| Formula | Symmetry | Case | Method | Unit cell dimension a [Å] | Lattice parameter c [Å] | ρ [g cm⁻³] | Mean nearest-neighbour distance [Å] | Distance from zinc to the closest atom in its first coordination shell [Å] | Longest Zn–neighbour distance in the first coordination sphere [Å] | experimental value |
|---|---|---|---|---|---|---|---|---|---|---|
| 4H-ZnS | P63mc | +0.5% equibiaxial strain in (0001) | DFT-LDA | 3.766 | 12.23 | 4.306 | 2.300 | 2.297 | 2.304 | unstrained ZnS (4H, P63mc): a = 3.82, c = 12.48 Å; unstrained ZnS (wurtzite, P63mc): density = 4 g/cm³ |